Formula & Method & Remark & Reaction threshold energy from thermochemistry at 0 K [eV] \\
\hline
gas-phase dissociative electron attachment e⁻ + BMe2(OAc) → BMe2 + OAc⁻ & B2GP-PLYP-D3(BJ)//ωB97X-D3(BJ) & not checked against measurements & 2.44 \\
the gas-phase dissociative ionization e⁻ + Mn(O2CH) → Mn⁺ + O2CH + 2 e⁻ & B2GP-PLYP-D3(BJ)//ωB97X-D3(BJ) & not checked against measurements & 11.23 \\
gas-phase reaction e + AsH$_{2}$I → AsHI + H⁺ + 2e & r²SCAN-D4//ωB97X-D3(BJ) & not checked against measurements & 16.44 \\
gas-phase reaction e + TiF$_{4}$(AsH$_{3}$) → TiF$_{3}$(AsH$_{3}$) + F⁺ + 2e & B2GP-PLYP-D3(BJ)//ωB97X-D3(BJ) & not checked against measurements & 22.89 \\
the gas-phase dissociative ionization e⁻ + Ir(PMe3) → Ir + PMe3⁺ + 2 e⁻ & ωB97M-V//ωB97X-D3(BJ) & not checked against measurements; unsure, as CCSD(T) disagrees; includes a large, rough spin-orbit shift & 10.33 \\
formation of the NH$_{2}$⁺/CrO$_{2}$(NH$_{2}$)⁻ ion pair in electron collisions with free CrO$_{2}$(NH$_{2}$)$_{2}$ molecules & B2GP-PLYP-D3(BJ)//ωB97X-D3(BJ) & not checked against measurements; the double hybrid and the other functionals disagree; a structure keeps a stray imaginary mode & 13.12 \\
gas-phase ion-pair formation e⁻ + TiMe3 → TiMe2⁺ + CH3⁻ + e⁻ & PBE0-D3(BJ)//ωB97X-D3(BJ) & not checked against measurements & 9.42 \\
formation of the MoHF⁺/H⁻ ion pair in electron collisions with free MoH$_{2}$F molecules & r²SCAN-D4//ωB97X-D3(BJ) & not checked against measurements & 10.59 \\
dissociative electron attachment to gas-phase Rh(OH) giving OH⁻ and Rh & ωB97M-V//ωB97X-D3(BJ) & not checked against measurements; a ground state's spin is unsure; an atom's spin-orbit lowering may be too small & 1.51 \\
the gas-phase dissociative electron attachment e⁻ + MoOClI → MoClI⁻ + O & B2GP-PLYP-D3(BJ)//ωB97X-D3(BJ) & not checked against measurements & 4.29 \\
gas-phase dipolar dissociation e⁻ + Sn(SH) → Sn⁺ + SH⁻ + e⁻ & CCSD(T)//ωB97X-D3(BJ) & not checked against measurements & 7.82 \\
gas-phase ion-pair formation e⁻ + MnMe(CO)4 → Mn(CO)4⁺ + CH3⁻ + e⁻ & PBE0-D3(BJ)//ωB97X-D3(BJ) & not checked against measurements; a ground state's spin is unsure & 9.19 \\